{"compound": "3C-SiC", "space_group": "F-43m", "system": "Pt on C's site, charge +1, 1 unpaired electron, no free-carrier scattering, 1e20 defects/cm³", "method": "r2SCAN + T-matrix and Boltzmann transport", "remark": "this method missed its lab check on dopants that give free carriers; leaves out scattering by the defect's spin or reorientation", "mean phonon-defect scattering rate from the mass change alone (2 THz) [ns⁻¹]": 4.7, "mean phonon-defect scattering rate from the mass change alone (3 THz) [ns⁻¹]": 65, "mean phonon-defect scattering rate from the mass change alone (4 THz) [ns⁻¹]": 860, "mean phonon-defect scattering rate from the mass change alone (6 THz) [ns⁻¹]": 130, "mean phonon-defect scattering rate from the mass change alone (8 THz) [ns⁻¹]": 65, "mean phonon-defect scattering rate from the mass change alone (12 THz) [ns⁻¹]": 79}
{"compound": "gas-phase protolysis MoCp(CO)2(NO) + HCl → MoCl(CO)2(NO) + CpH", "method": "ωB97M-V//ωB97X-D3(BJ)", "remark": "this method missed its lab check on transition metals' reaction enthalpies", "reaction enthalpy at 298 K [kJ/mol]": 104.3, "Gibbs energy of reaction at 100 °C and 1 bar [kJ/mol]": 90.0, "Gibbs energy of reaction at 200 °C and 1 bar [kJ/mol]": 86.2, "Gibbs energy of reaction at 300 °C and 1 bar [kJ/mol]": 82.6, "Gibbs energy of reaction at 400 °C and 1 bar [kJ/mol]": 79.1}
{"compound": "amorphous InGaZnO4 (cooled at 3 K/ps)", "system": "O atom (bonded to 1 In, 1 Ga and 1 Zn; 2.93 Å from the defect) at interstitial H (charge +1; as a hydroxyl; nearest metals Ga at 2.5 Å, Ga at 2.5 Å, In at 2.7 Å, In at 2.7 Å and In at 3.0 Å)", "method": "LAK on r2SCAN geometries", "remark": "such values missed their lab check; a learned potential made the glass", "quadrupole coupling C_Q of ¹⁷O [MHz]": 4.82}
{"compound": "near-interfacial V_O in a stack of nitrided SiO2 on the polar basal planes of 4H-SiC", "system": "in amorphous SiO2, 5.5 Å from interface 1 (nitrided SiO2 on Si-face 4H-SiC(0001)), site bonded to 2 Si", "method": "hybrid DFT (HSE06)", "remark": "one site in one model; not converged with the cell's size; this method missed its lab check", "transition level above valence band of 4H-SiC (+2/0) [eV]": 0.23, "transition level below conduction band of 4H-SiC (+2/0) [eV]": 2.91, "transition level above valence band of amorphous SiO2 (+2/0) [eV]": 2.74, "transition level below conduction band of amorphous SiO2 (+2/0) [eV]": 4.74}
{"compound": "amorphous Ta2O5 with a surface OH density of 4.7 nm⁻²", "system": "surface O atom (bonded to H and Ta, and to Ti of the adsorbate; 1.0 Å below the adsorbate-free surface's top heavy atom) beside the adsorbed product of the step O-H* + Ti(NMe2)4 → O-Ti(NMe2)3* + HNMe2, coverage 0.79 × 10¹⁴ cm⁻²", "method": "PBEsol ΔSCF on r2SCAN+rVV10 geometries", "remark": "its lab check passed, but had no case like this; one small patch, and a learned potential made the glass; the surface is metastable, as it has a lower form; the product may have lower forms", "core-level O 1s binding energy (from the vacuum level of the adsorbate-free surface, calibrated to one measured line) [eV]": 536.07, "core-level O 1s binding-energy shift (relative to the substrate's own line) [eV]": 0.73}
{"compound": "Ta5Ni4P4", "space_group": "I4/m", "system": "r2SCAN structure", "method": "r2SCAN + spin-orbit coupling", "product ρλ of resistivity and mean free path (constant mean free path, along a) [×10⁻¹⁶ Ω m²]": 27.1, "product ρλ of resistivity and mean free path (constant mean free path, along c) [×10⁻¹⁶ Ω m²]": 23.6, "product ρλ of resistivity and mean free path (constant mean free path, from the conductivity's mean over directions) [×10⁻¹⁶ Ω m²]": 25.8}
{"compound": "N-terminated ε-TaN(10-11) with an adsorbed layer of CN", "system": "1.12 nm² surface supercell", "method": "rev-vdW-DF2", "remark": "the surface itself rearranges; a forced packing, past saturation", "work function (12.5 per nm²) [eV]": 8.64, "mean Bader charge per adsorbate (12.5 per nm²) [e]": -0.40}
{"compound": "BH3 on clean Ir(111)", "system": "molecular adsorption, coverage 0.98 nm⁻²", "method": "rev-vdW-DF2", "remark": "the same calculation in r2SCAN+rVV10 missed its lab check; counts from the monomer, though the vapour can be largely dimers; at best metastable, as a reacted form is lower in r2SCAN+rVV10", "adsorption energy (negative if bound) [eV]": -2.62}
{"compound": "an isolated pair of neutral N and Zr atoms", "system": "lowest electronic state found, head-on collision, by centre-of-mass energy", "method": "scalar-relativistic r2SCAN", "remark": "not checked against measurements; r2SCAN's free Zr atom has a configuration that isn't the lowest in CCSD(T)", "distance of closest approach (at 1 eV) [Å]": 1.298, "distance of closest approach (at 3 eV) [Å]": 1.260, "distance of closest approach (at 10 eV) [Å]": 1.166, "distance of closest approach (at 30 eV) [Å]": 1.024, "distance of closest approach (at 100 eV) [Å]": 0.825}
{"compound": "α-cristobalite SiO2(101) surface with 2.4 OSi(CH3)3 and 2.4 OH groups per nm²", "system": "C atom (in C4F6; bonded to 2 F and C, and to C of the surface) of reacted hexafluorobutadiene (turned into C5H3F6 (with CH3 from the slab, on Si)), coverage 0.61 × 10¹⁴ cm⁻²", "method": "r2SCAN ΔSCF on r2SCAN+rVV10 geometries", "remark": "not checked against measurements; one of several forms of this termination; other products may be lower", "core-level C 1s binding-energy shift (relative to C bonded to 2 F and C in gaseous C4F6) [eV]": -1.64, "initial-state part of the C 1s shift (relative to C bonded to 2 F and C in gaseous C4F6) [eV]": -1.09, "final-state (screening) part of the C 1s shift (relative to C bonded to 2 F and C in gaseous C4F6) [eV]": -0.55}
{"compound": "amorphous In-Ga-Zn-O (In:Ga:Zn = 2:1:3)", "system": "O atom (bonded to 1 Ga and 2 Zn; to 2 Ga and 2 Zn without the defect; 2.14 Å from the defect) at an O vacancy (charge +2; the missing O was bonded to 1 In, 1 Ga and 2 Zn; nearest metals Zn at 2.1 Å, Zn at 2.1 Å, In at 2.4 Å, Ga at 2.6 Å and In at 3.0 Å)", "method": "LAK on r2SCAN geometries", "remark": "such values missed their lab check; a learned potential made the glass", "quadrupole coupling C_Q of ¹⁷O [MHz]": 4.35}
{"compound": "Langmuir–Hinshelwood step MoO2F2* + SiH3* → MoO2F* + SiH3F* on Mo(110)", "method": "r2SCAN+rVV10//rev-vdW-DF2", "remark": "the same calculation in rev-vdW-DF2 missed its lab check; only an estimate, as no saddle converged", "activation barrier from the separately adsorbed reactants [eV]": 0.48}
{"compound": "the reaction PH3* → PH2* + H* on Al/Ir-terminated IrAl(110)", "method": "RPBE//rev-vdW-DF2", "activation barrier from the adsorbed reactant [eV]": 0.41, "energy of the transition state relative to the gas-phase reactant [eV]": -0.89}
{"compound": "amorphous In-Ga-Zn-O (In:Ga:Zn = 3:1:1)", "system": "In atom (bonded to 5 O; 3.97 Å from the defect) at an O vacancy holding one H (charge -1; as H on metal; the missing O was bonded to 3 In and 1 Ga; nearest metals Ga at 1.4 Å, In at 2.0 Å, In at 2.5 Å, In at 3.6 Å and Ga at 3.9 Å)", "method": "DFT (r2SCAN)", "remark": "not checked against measurements; a learned potential made the glass; metals trap two of the electrons, and in HSE06 such forms are almost never as stable as charge +1; without the cell's charged background, about 0.2 eV higher per unit of positive charge; with the core hole its sign may differ", "initial-state In 1s binding-energy shift (relative to its element's mean in the defect-free film) [eV]": 0.10, "initial-state In 1s binding-energy shift (relative to the same atom without the defect) [eV]": -0.04}
{"compound": "ordered In0.75Al0.25As", "space_group": "P-43m", "system": "Cl substitutional on As, alloy with ordered site occupancies", "method": "DD-RSH-CAM", "remark": "spin-orbit coupling matters here, and is left out", "transition level above valence band (+2/0) [eV]": 0.94, "transition level below conduction band (+2/0) [eV]": 0.22}
{"compound": "Au(100) slab, initially bare, with Br surface coverage of 3.0 atoms per square nanometre", "system": "reaction HBr(g) → Br(surface) + 1/2 H2(g), surface unit cell of 1.34 nm²", "method": "r2SCAN+rVV10", "remark": "this method missed its lab check", "mean reaction energy (from zero up to this coverage) [eV]": -1.05}
{"compound": "MgNi2Sn", "space_group": "Fm-3m", "system": "(110) single crystal, in-plane transport perpendicular to [1-10], fully diffuse surface scattering (p = 0)", "method": "r2SCAN + a Boltzmann size-effect model", "remark": "not checked against measurements; its bulk resistivity comes from a calculation that missed its lab check", "square-wire resistivity at 295 K (5 nm wide) [μΩ cm]": 27.7, "square-wire resistivity at 295 K (10 nm wide) [μΩ cm]": 18.8, "square-wire resistivity at 295 K (20 nm wide) [μΩ cm]": 13.8}
{"compound": "amorphous HfO2 and amorphous SiO2 between TiN(001) electrodes with 1.7 more O per nm²", "system": "N atom (bonded to 1 Al at 2.02 Å, 4 Ti at 2.14 to 2.23 Å and 1 Hf at 2.33 Å; bonded to the added Al; in the electrode's outer plane against the amorphous HfO2) at Al on Ti's site (in the electrode's outer plane against the amorphous HfO2) in a stack", "method": "LAK ΔSCF on r2SCAN geometries", "remark": "atoms' shifts narrowly missed their lab check; one small model of the interface", "core-level N 1s binding-energy shift (relative to the same atom without the defect) [eV]": -0.21}
{"compound": "dissociative electron capture by gaseous OsOF2 to give OsOF + F⁻", "method": "r2SCAN-D4//ωB97X-D3(BJ)", "remark": "not checked against measurements", "thermochemical threshold energy at 0 K [eV]": 1.89}
{"compound": "m-hafnium oxide", "system": "C interstitial, spin-polarized, total moment 1 μB at charge state +1 and 0 μB at charge state 0", "method": "DD-r2SCAN", "remark": "the host also self-traps holes; from an extrapolated curve; such barriers missed their lab check, and real ones can be far lower", "classical capture barrier from the configuration-coordinate curves (hole capture at charge 0) [eV]": 1.88}
{"compound": "gaseous Ta(NtBu)Cl", "system": "name: (tert-butylimido)chlorotantalum", "method": "r2SCAN-D4//ωB97X-D3(BJ)", "electronic energy of the triplet relative to the singlet [eV]": 0.04}
{"compound": "clean C54-TiSi2(001)", "system": "C atom (in C8H24N4Ta; bonded to 3 H and N, and to Ti of the surface) of reacted Ta(NMe2)5 (split into C8H24N4Ta (on Si and Ti) and C2H6N (on Ti)), coverage 0.64 × 10¹⁴ cm⁻²", "method": "RPBE ΔSCF on r2SCAN+rVV10 geometries", "remark": "not checked against measurements; the thin slab distorts; the surface is metastable, as it has a lower form; other products may be lower", "core-level C 1s binding-energy shift (relative to C bonded to 3 H and N in gaseous Ta(NMe2)5, after adding the adsorbate-free surface's work function) [eV]": -0.97}
{"compound": "SiCl4 adsorbed on amorphous Si3N4 (F: 4.3 nm⁻², NH: 4.3 nm⁻²)", "system": "molecular adsorption, coverage 0.86 nm⁻²", "method": "r2SCAN+rVV10", "remark": "one small patch, and a learned potential made the glass; the surface is metastable, as it has a lower form", "shortest nonbonded distance from adsorbate Cl to surface H [Å]": 2.67, "largest change in Si-Cl bond length on adsorption [Å]": 0.012}
{"compound": "MoSi2", "space_group": "I4/mmm", "system": "Sn on Si's site, rich limits set by the pure elements or spontaneous vacancies, ignoring other compounds", "method": "optB86b-vdW on r2SCAN geometries", "remark": "not checked against measurements; may not be converged with the cell's size", "solution energy (Mo-rich, Sn from bulk Sn) [eV]": 1.26, "solution energy (Si-rich, Sn from bulk Sn) [eV]": 1.95}